Computed values

HfZr2In intermetallic (space group P4/mmm, No. 123) / PET-OMat-S (machine-learned potential) / lowest optical-branch frequency at the BZ center (negative for an imaginary mode) 116.0 cm^-1